Calculated properties

We ran PET-OMat-S (machine-learned potential) on L12 Pt3Ga (+1.5% [111] uniaxial strain) and found that its E_strained − E_unstrained is 2.373 meV/atom and its longitudinal stress in uniaxial tension (+) or compression (−) is 3.256 GPa. We ran DFT (PBE) on the scandium indium nitride Sc6InN7 (C2/m) (under +4.5% shear between [010] and [100]) and found that its E_strained − E_unstrained is 11.52 meV/atom and its shear stress component is 7.006 GPa. When carborundum (SiC) (R-3m) ([11-20] axis strained by +1.6%, remaining dimensions unchanged) is calculated with MEAM (force field), the E_strained − E_unstrained is 2.981 meV/atom and the longitudinal stress in uniaxial tension (+) or compression (−) is 6.015 GPa. When diarsenic triselenide (As2Se3) (C2/m) ((100) plane strained biaxially by +1.5%) is calculated with PBE+D3(BJ), the E_strained − E_unstrained is 3.070 meV/atom and the average of the two in-plane principal stresses (tension taken as positive) is 1.446 GPa. We ran PET-MAD-S 1.6 (machine-learned potential) on Sn3SiGe4 (P3m1) (+0.5% biaxial strain in the (0001) plane) and found that its E_strained − E_unstrained is 0.485 meV/atom and its average of the two in-plane principal stresses (tension taken as positive) is 0.569 GPa. We ran PET-OMAD-S (machine-learned potential) on the lithium copper titanium sulfide LiCuTi4S8 (F-43m) (+2% [111] uniaxial strain) and found that its E_strained − E_unstrained is 1.817 meV/atom and its longitudinal stress in uniaxial tension (+) or compression (−) is 1.689 GPa. We ran PBEsol+D3(BJ) on indium(II) telluride (InTe) (P63/mmc) ((0001) plane strained biaxially by -3.6%) and found that its E_strained − E_unstrained is 19.56 meV/atom and its average of the two in-plane principal stresses (tension taken as positive) is -2.780 GPa. When the cadmium zinc sulfide CdZn2S3 (P3m1) ([1-100] axis strained by -3.6%, remaining dimensions unchanged) is calculated with Stillinger-Weber (force field), the E_strained − E_unstrained is 10.88 meV/atom and the longitudinal stress in uniaxial tension (+) or compression (−) is -4.388 GPa. When the thallium vanadium selenide Tl3VSe4 (I-43m) ((001) plane strained biaxially by -4.5%) is calculated with PET-MAD-S 1.6 (machine-learned potential), the E_strained − E_unstrained is 20.91 meV/atom and the average of the two in-plane principal stresses (tension taken as positive) is -2.607 GPa. We ran DFT (PBEsol) on elpasolite (dipotassium sodium aluminum hexafluoride) ((111) biaxial strain, ε∥ = -2.25%, ε⊥ = 0) and found that its E_strained − E_unstrained is 5.263 meV/atom and its average of the two in-plane principal stresses (tension taken as positive) is -2.951 GPa. When the potassium lead iodide K4PbI6 (Pbam) (+2% [001] uniaxial strain) is calculated with DFT (PBEsol), the E_strained − E_unstrained is 0.955 meV/atom and the longitudinal stress in uniaxial tension (+) or compression (−) is 0.388 GPa. We ran DFT (LDA) on the magnesium tin oxide MgSnO2 (Imma) (+0.5% [010] uniaxial strain) and found that its E_strained − E_unstrained is 0.272 meV/atom and its longitudinal stress in uniaxial tension (+) or compression (−) is 1.074 GPa.